{"compound": "CuH* + * → Cu* + H* on Cu(111), with * a surface site", "method": "harmonic transition-state theory on RPBE//rev-vdW-DF2", "log10 of the forward rate constant in s⁻¹ at 200 °C": 12.1, "log10 of the forward rate constant in s⁻¹ at 300 °C": 12.2, "log10 of the forward rate constant in s⁻¹ at 400 °C": 12.2, "base-10 logarithm of the per-site reverse rate constant in s⁻¹ at 300 °C and unit coverages": 10.3}
{"compound": "near-interfacial V_O in an amorphous SiO2/InGaZnO4 bilayer, both layers amorphous", "system": "at a depth of 6.4 Å in amorphous InGaZnO4 from interface 1, with 1 Ga, 1 In and 1 Zn nearest neighbors", "method": "HSE", "remark": "one site in one model; a nearby site is lower; a lower state of another sort isn't counted; a lower structure may be missing; this method missed its lab check", "effective correlation energy U for defect charge q = +1 [eV]": -0.93}
{"compound": "clean ruthenium (0001) surface", "system": "reaction [C6H6N]* + Ru(PhEt)(Et-chd) → [C6H6N]Ru(PhEt)* + Et-chd (Ru(PhEt)(Et-chd) = (1-ethyl-1,4-cyclohexadiene)(ethylbenzene)ruthenium) at a full inhibitor layer of aniline (bound by aniline → C6H6N* + ½ H2; 1.9 per nm²), less one molecule per cell,, 1.57 nm² supercell, gas pressure 10 Pa", "method": "transition-state theory on r2SCAN+rVV10", "remark": "not checked against measurements; a spectator ligand has slipped on or left its metal; from a constrained structure, not a true saddle; with estimated vibrations", "log₁₀ of the net reaction rate per surface site (s⁻¹) at 150 °C, side reactions ignored": -29.5, "log₁₀ of the net reaction rate per surface site (s⁻¹) at 250 °C, side reactions ignored": -21.4, "log₁₀ of the net reaction rate per surface site (s⁻¹) at 350 °C, side reactions ignored": -15.9}
{"compound": "the reaction Co(acac)3* → Co(acac)2* + acac* on Al/Co-terminated CoAl(110)", "system": "acac: acetylacetonate", "method": "harmonic transition-state theory on r2SCAN+rVV10//rev-vdW-DF2", "remark": "the same calculation in rev-vdW-DF2 missed its lab check on barriers; the energy of spin polarization is rev-vdW-DF2's; may be too high, as its change with spin is borrowed; DFT didn't follow the whole path; the slab's lower magnetic state isn't used", "log10 of the forward rate constant in s⁻¹ at 200 °C": 6.8, "log10 of the forward rate constant in s⁻¹ at 300 °C": 8.0, "log10 of the forward rate constant in s⁻¹ at 400 °C": 8.9, "base-10 logarithm of the per-site reverse rate constant in s⁻¹ at 300 °C and unit coverages": -4.2, "log10 γ at 300 °C, γ = reaction probability per gas-surface collision": 0.0}
{"compound": "planar-constrained hexagonal h-GaN with 25% of the cations replaced by Ca and 25% by Zr", "system": "σ = 0, single SQS configuration, Ga24Ca12Zr12N48", "method": "HSE06 on r2SCAN+rVV10 geometries", "remark": "not checked against measurements", "valence-band-edge shift from the wurtzite phase, referenced to the anions [eV]": 0.20, "CBM offset from the wurtzite phase with alignment at the anions [eV]": -0.18}
{"compound": "amorphous In-Ga oxide (In:Ga = 1:5)", "system": "Ga atom (bonded to 4 O at 1.80 to 1.94 Å), defect-free, quenched sample 2", "method": "r²SCAN", "remark": "such values missed their lab check; a learned potential made the glass", "⁷¹Ga quadrupole coupling constant (C_Q) [MHz]": -22.7, "electric-field-gradient (EFG) asymmetry η": 0.62}
{"compound": "Al2La", "space_group": "Fd-3m", "system": "0.2 at.% excess La", "method": "PBEsol + transition-state theory with r2SCAN vibrations", "remark": "the same calculation in r2SCAN missed its lab check on diffusion in compounds; a lower path may exist", "activation energy for net-transport (not tracer) diffusion of La at 300 °C [eV]": 1.68, "log10 D_La (cm²/s) at 100 °C, net transport, not tracer": -27.9, "log10 D_La (cm²/s) at 300 °C, net transport, not tracer": -19.9, "log10 D_La (cm²/s) at 400 °C, net transport, not tracer": -17.7}
{"compound": "non-crystalline InGaZnO4", "system": "O atom (bonded to 1 In, 1 Ga and 1 Zn; 2.38 Å from the defect) at interstitial H (charge -1; as a hydroxyl; nearest metals Zn at 2.3 Å, Zn at 2.5 Å, Ga at 2.6 Å, Zn at 2.6 Å and Ga at 2.7 Å)", "method": "LAK on r2SCAN geometries", "remark": "such values missed their lab check; a learned potential made the glass; metals trap two of the electrons, and in HSE06 such forms are almost never as stable as charge +1", "C_Q(¹⁷O) [MHz]": 3.82}
{"compound": "OH-terminated wz-CoO(0001), 5.7 bridge-bonded OH per nm², a model for cobalt's native oxide", "system": "reaction MoCl5 → MoCl5* (between the inhibitors) at a full inhibitor layer of acetic acid (bound by AcOH + OH* → C2H3O2* + H2O; 5.7 per nm²), less one molecule per cell,, lateral cell area: 1.40 nm²", "method": "rev-vdW-DF2//r2SCAN+rVV10", "remark": "not checked against measurements; its electronic state is in doubt; this method nearly closes the oxide's gap", "adsorbed-product state energy with respect to the isolated reactants [eV]": -1.79}
{"compound": "layered hexagonal (held flat) AlN with In on 16.7% of the cation sites", "system": "stress-free, one quasi-random Al40In8N48 cell", "method": "r2SCAN+rVV10", "effective coordination of Al atoms": 4.4, "average bond distance of Al to its bonded neighbors [Å]": 1.952, "effective coordination of In atoms": 4.8, "average bond distance of In to its bonded neighbors [Å]": 2.144, "effective coordination of N atoms": 4.3, "average bond distance of N to its bonded neighbors [Å]": 1.973}
{"compound": "the reaction Al(MeCp)I* → AlI* + (MeCp)* on Al/Sc-terminated Al3Sc(111)", "method": "r2SCAN+rVV10//rev-vdW-DF2", "remark": "this method puts whole depositions too far uphill; an adsorbate has partly split", "ΔE_rxn (species adsorbed separately) [eV]": -0.50}
{"compound": "gaseous B2Br4", "system": "name: diboron tetrabromide", "method": "ωB97M-V without VV10//ωB97X-D3(BJ)", "net dipole moment [D]": 0.00, "mean static electronic polarizability ⟨α⟩ [Å³]": 16.8}
{"compound": "amorphous In-Ga-Zn oxide (In:Ga:Zn = 10:1:1)", "system": "O atom (of a hydroxyl; neighbours In at 2.19 Å (which has 6 O), In at 2.19 Å (7 O), In at 2.40 Å (6 O); H at 0.971 Å; 0.97 Å from the defect) at interstitial H (charge -1; as a hydroxyl; nearest metals Ga at 2.4 Å, In at 2.4 Å, Zn at 2.6 Å, In at 2.8 Å and In at 3.1 Å)", "method": "LAK ΔSCF on r2SCAN geometries", "remark": "a learned potential made the glass; metals trap two of the electrons, and in HSE06 such forms are almost never as stable as charge +1; includes a lasting rearrangement of the glass; without the cell's charged background, about 0.2 eV higher per unit of positive charge", "ΔEB(O 1s) with respect to the pristine-film O average [eV]": 1.43}
{"compound": "wurtzite AlN (10-10) slab model (space group P63mc, 6 cation layers, no substrate)", "system": "2×1 surface unit cell, area 31 Å², HF adsorbed on both sides, 3 on each", "method": "r2SCAN+rVV10", "remark": "not checked against measurements; some molecules are loosely bound and turn easily; sensitive to the arrangement of H", "abs(E_vac(top face) − E_vac(bottom face)) [eV]": 0.00, "change in ionization potential relative to the bare film (from the bulk VBM, averaged over both surfaces) [eV]": 2.26}
{"compound": "reaction cyclo[CH2CH2CH2CH2CH2]* → cyclo[CH2CH2CH2CH2CH]* + H* on Mo/N-terminated β-Mo2N(001)", "method": "RPBE//rev-vdW-DF2", "remark": "not checked against measurements", "ΔE_rxn (species adsorbed separately) [eV]": 0.20}
{"compound": "amorphous indium zinc oxide with an atomic In:Zn ratio of 1:3", "system": "O atom (neighbours Zn at 1.90 Å (which has 4 O), In at 2.12 Å (5 O), Zn at 2.17 Å (5 O), In at 2.18 Å (6 O)), no defects, quench #3, broadening = 1 eV, energy calibrated to expt. ZnO peak", "method": "LAK with a full core hole on r2SCAN geometries", "remark": "such values missed their lab check; a learned potential made the glass", "O K-edge onset energy (σ = 0.25 Mb) [eV]": 531.81, "center of gravity of the O K-edge absorption from 528 to 548 eV [eV]": 538.47, "O K-edge XAS peak position (1st of 3 peaks) [eV]": 534.1, "O K-edge XAS peak position (peak 2 of 3) [eV]": 537.8, "O K-edge absorption peak energy (3rd of 3 peaks) [eV]": 541.9}
{"compound": "hydroxylated α-Al2O3(0001) surface with 15.3 bridging OH groups per nm²", "system": "band of the Mo-O stretch of O bonded to Al and Mo (mixed with the bend of OH bonded to two Al; one mode per cell) at the reacting site after the step O-H* + MoCl5 → O-MoCl4* + HCl, lateral cell size 1.4 nm²", "method": "r2SCAN+rVV10", "remark": "not checked against measurements; the product may have lower forms", "infrared intensity per cell for polarization perpendicular to the surface [km/mol]": 100}
{"compound": "polar orthorhombic (Pca21) HfO2 with Mn on 3.12% of the cation sites and compensating vacancies on 1.56% of the O sites", "system": "zero stress, single Hf31MnO63 SQS, single domain, axis 1 ∥ long axis, axis 3 ∥ P (fluorite reference)", "method": "r²SCAN", "remark": "not checked against measurements", "piezoelectric modulus d33 [pm/V]": -1.3, "piezoelectric modulus d31 [pm/V]": -3.4, "piezoelectric modulus d32 [pm/V]": -1.9, "piezoelectric modulus d15 [pm/V]": -3.2, "piezoelectric modulus d24 [pm/V]": 6.6, "clamped-film piezoelectric coefficient d33,f along c [pm/V]": -2.87}
{"compound": "near-interfacial V_O in an amorphous Al2O3/InGaZn4O7 bilayer, both layers amorphous", "system": "at a depth of 0.2 Å in amorphous InGaZn4O7 from interface 2, with 1 Al, 1 In and 1 Zn nearest neighbors", "method": "HSE", "remark": "one site in one model", "net spin magnetic moment in charge state +1 [Bohr magnetons]": 1, "smallest Zn-In spacing across the vacancy for defect charge +1 [Å]": 3.50, "Hirshfeld spin population of the most spin-polarized atom, In, charge state +1 [Bohr magnetons]": 0.28}
{"compound": "O dangling bond (backed by one Si) with added H near the interface of SiO2 on Si(001) (model 2)", "system": "3.8 Å into the a-SiO2 from interface 2", "method": "r²SCAN", "remark": "one site in one model; its depth differs with its charge; a lower structure may be missing; the same calculation in HSE06 missed its lab check", "E(products) − E(reactants) for passivation by atom exchange with molecular H2, with εF at silicon midgap [eV]": -2.05}
{"compound": "homogeneous gas reaction in which BCl3 and SiH2Cl2 swap ligands to yield BHCl2 and SiHCl3", "method": "ωB97X-D3(BJ)", "length of the newly formed B–H bond in the first product [Å]": 1.19, "BO_Mayer(B–H) of the new bond in product 1": 0.98, "charge on B in the first product from Hirshfeld population analysis [e]": 0.16, "length of the newly formed Si–Cl bond in the second product [Å]": 2.03, "Mayer bond order (MBO) of the newly formed Si–Cl bond in the second product": 1.22, "Hirshfeld charge of the silicon atom in the second product [e]": 0.35}
{"compound": "the reaction HiPr-amd* → iPr-amd* + H* on Ni-terminated δ-Ni2Si(100) (axes b < a < c)", "system": "HiPr-amd: N,N'-diisopropylacetamidine, iPr-amd: N,N'-diisopropylacetamidinate", "method": "r2SCAN+rVV10//rev-vdW-DF2", "remark": "the same calculation in rev-vdW-DF2 missed its lab check", "activation energy from the adsorbed reactant [eV]": 1.12, "TS energy vs. gas-phase reactant [eV]": -1.16}
{"compound": "amorphous In-Ga-Zn-O (In:Ga:Zn = 5:1:6)", "system": "Zn atom (neighbours O at 1.95, 1.97, 1.97 and 2.06 Å; H at 1.91 Å; nearest metal Zn at 2.89 Å; 1.91 Å from the defect) at interstitial H (charge 0; as H on metal; nearest metals Zn at 1.8 Å, Zn at 1.9 Å, In at 2.1 Å, Zn at 2.1 Å and In at 3.2 Å)", "method": "HSE06 on r2SCAN geometries", "remark": "a learned potential made the glass; the structure isn't a minimum in HSE06; this form is never the stable one in HSE06", "s-projected atomic spin population (PAW sphere) [electrons]": -0.006, "p-orbital spin population in the atom's PAW sphere [electrons]": -0.005, "local d spin magnetization in the PAW sphere [electrons]": 0.026}
{"compound": "monoclinic (P21/c) ZrO2 with Er on 12.5% of the cation sites and compensating vacancies on 3.12% of the O sites", "system": "stress-free, one quasi-random Zr28Er4O62 cell", "method": "HSE", "direction-averaged clamped-strain static permittivity": 19.0, "lowest eigenvalue of the clamped static dielectric tensor": 16.6, "ε2^S (static, ε1^S ≤ ε2^S ≤ ε3^S, principal values)": 19.4, "highest principal static k value at fixed strain": 21.0}